Simulation summary

When Ba2Mg2CuP3 in P6_3/mmc, No. 194 is calculated with r2SCAN meta-GGA, the elastic stiffness C11 is 108 GPa, the elastic stiffness C12 is 34.1 GPa, the elastic stiffness C13 is 30.8 GPa, the elastic stiffness C33 is 110 GPa and the elastic stiffness C44 is 43.0 GPa.

When hafnium triiodide in P6_3/mcm, No. 193 is calculated with r²SCAN+rVV10, the elastic stiffness C11 is 24.6 GPa, the elastic stiffness C12 is 6.0 GPa, the elastic stiffness C13 is 6.8 GPa, the elastic stiffness C33 is 68.7 GPa and the elastic stiffness C44 is 11.7 GPa.

When Sr2CuNiN2 in Pmmm, No. 47 is calculated with r2SCAN meta-GGA, the elastic stiffness C11 is 263 GPa, the elastic stiffness C12 is 38.0 GPa, the elastic stiffness C13 is 47.5 GPa, the elastic stiffness C22 is 204 GPa, the elastic stiffness C23 is 54.5 GPa and the elastic stiffness C33 is 145 GPa.

We ran r2SCAN meta-GGA on Ba3Ga2N4 in C2/c, No. 15 and found that its elastic stiffness C44 is 46.6 GPa, its elastic stiffness C55 is 36.6 GPa, its elastic stiffness C66 is 43.1 GPa, its elastic stiffness C15 is -19.0 GPa, its elastic stiffness C25 is 9.1 GPa and its elastic stiffness C35 is 9.1 GPa.

When PrMnSi2 in Cmcm, No. 63 is calculated with r2SCAN meta-GGA, the elastic stiffness C44 is 75.7 GPa, the elastic stiffness C55 is 73.9 GPa and the elastic stiffness C66 is 82.2 GPa.

When Li3Pb in Fm-3m is calculated with r2SCAN meta-GGA, the elastic stiffness C11 is 35.4 GPa, the elastic stiffness C12 is 23.4 GPa and the elastic stiffness C44 is 33.8 GPa.

When Zr3VF15 in R-3c is calculated with r²SCAN+U, the elastic stiffness C11 is 169 GPa, the elastic stiffness C12 is 57.1 GPa, the elastic stiffness C13 is 81.3 GPa, the elastic stiffness C33 is 204 GPa, the elastic stiffness C44 is 95.5 GPa and the elastic stiffness C14 is 39.8 GPa.

We ran r2SCAN meta-GGA on CaPdPtGa2 in I-4m2, No. 119 and found that its elastic stiffness C11 is 109 GPa, its elastic stiffness C12 is 70.5 GPa, its elastic stiffness C13 is 87.3 GPa, its elastic stiffness C33 is 143 GPa, its elastic stiffness C44 is 43.5 GPa and its elastic stiffness C66 is 19.6 GPa.

We ran r²SCAN+rVV10 on C9H3Co2FO6 in C2/c and found that its elastic stiffness C44 is 55.4 GPa, its elastic stiffness C55 is 16.9 GPa, its elastic stiffness C66 is 12.1 GPa, its elastic stiffness C15 is 2.0 GPa, its elastic stiffness C25 is 12.9 GPa and its elastic stiffness C35 is 13.2 GPa.

We ran r²SCAN+rVV10 on C16H38Br2N2O2 in P-1 and found that its elastic stiffness C24 is -1.8 GPa, its elastic stiffness C25 is 0.0 GPa, its elastic stiffness C26 is 0.1 GPa, its elastic stiffness C34 is 2.6 GPa, its elastic stiffness C35 is 2.3 GPa and its elastic stiffness C36 is 3.0 GPa.

We ran r²SCAN+rVV10 on C20H20Cu5N6O14 in P-1, No. 2 and found that its elastic stiffness C24 is -2.5 GPa, its elastic stiffness C25 is -2.1 GPa, its elastic stiffness C26 is 7.9 GPa, its elastic stiffness C34 is 1.0 GPa, its elastic stiffness C35 is 0.3 GPa and its elastic stiffness C36 is 0.1 GPa.

When CaHf2N3 in Immm, No. 71 is calculated with r2SCAN meta-GGA, the elastic stiffness C11 is 233 GPa, the elastic stiffness C12 is 73.5 GPa, the elastic stiffness C13 is 67.6 GPa, the elastic stiffness C22 is 395 GPa, the elastic stiffness C23 is 147 GPa and the elastic stiffness C33 is 304 GPa.

When Ca8Pt2In in C2/m, No. 12 is calculated with r2SCAN meta-GGA, the elastic stiffness C46 is -2.8 GPa.

We ran r2SCAN meta-GGA on Nb4Mn2In5 in P2/m, No. 10 and found that its elastic stiffness C44 is 69.5 GPa, its elastic stiffness C55 is 54.0 GPa, its elastic stiffness C66 is 71.6 GPa, its elastic stiffness C15 is -16.7 GPa, its elastic stiffness C25 is 9.3 GPa and its elastic stiffness C35 is 10.7 GPa.

We ran r2SCAN meta-GGA on Ba6Mg5Zn in Cmmm, No. 65 and found that its elastic stiffness C11 is 35.4 GPa, its elastic stiffness C12 is 2.4 GPa, its elastic stiffness C13 is 13.7 GPa, its elastic stiffness C22 is 36.3 GPa, its elastic stiffness C23 is 13.2 GPa and its elastic stiffness C33 is 24.3 GPa.

When LaGaAl2 in Ama2, No. 40 is calculated with r2SCAN meta-GGA, the elastic stiffness C11 is 154 GPa, the elastic stiffness C12 is 37.6 GPa, the elastic stiffness C13 is 37.6 GPa, the elastic stiffness C22 is 100 GPa, the elastic stiffness C23 is 46.2 GPa and the elastic stiffness C33 is 108 GPa.